Simulation summary

formula & symmetry & method & V/N [Å³ per atom] \\
\hline
CHf$_{2}$N$_{2}$V$_{2}$ & Imm2, orthorhombic & r²SCAN+SOC & 11.7 \\